## PdAuBi6 (R-3, rhombohedral), (11-20) slab, 7.0 Å slab
r2SCAN+SOC results
work function: 4.10 eV

## Ta4W5 (I4/mmm, tetragonal), (101) slab, 6.1 Å slab
r2SCAN+SOC results
work function: 4.10 eV

## BaMgZnGa2 (I-4m2, tetragonal), (100) slab, 6.8 Å slab
DFT (LDA) results
work function: 2.81 eV

## ZrNiSi (Imm2), (100) surface, 3.9 Å film
MS1 results
work function: 4.21 eV

## NiTeS, neutral S vacancy (V_S) in a sheet, calculated in a cell of 36 atoms
GAM results
remark: doubtful
work function: 4.25 eV

## InSn2 (I4/mmm), (001) surface, 22.1 Å film
hybrid DFT (HSE06) results
work function: 4.13 eV

## Y2Rh2Zn (Immm), (010) surface, 5.8 Å film
hybrid DFT (HSE06) results
work function: 3.31 eV

## Ti2Cu3Si (P63/mmc), (10-10) surface, 8.4 Å film
DFT (r2SCAN) results
work function: 3.99 eV

## Co2Ag2Cu (C2/m, monoclinic), (001) slab, 5.5 Å slab
hybrid DFT (HSE06) results
remark: doubtful
work function: 4.25 eV

## chromium diphosphide (CrP2) (C2/m, monoclinic), (100) slab, 14.1 Å slab
HSE03 results
work function: 4.65 eV

## Sc2ZrN3 (Immm, orthorhombic), (001) slab, 14.3 Å slab
r2SCAN+D3(BJ) results
work function: 2.24 eV

## Ag3Al7, slab model of the (110) surface, ~12 Å thick ({551} of the parent cubic lattice), outermost Al replaced by In
DFT-PBEsol results
work function: 4.07 eV

## Y4HfN5 (I4/m, tetragonal), (110) slab, 10.7 Å slab
DFT (r2SCAN) results
work function: 1.83 eV

## Au3Sn2Sb (C2/c, monoclinic), (110) slab, 13.1 Å slab
MS-B86bl results
work function: 4.29 eV

## Ti2Te3 (C2/m), (010) surface, 7.5 Å film
DFT-PBEsol results
work function: 4.35 eV

## Mg2GaGe (P2_1/m, monoclinic), (010) slab, 6.0 Å slab
hybrid DFT (HSE06) results
work function: 4.08 eV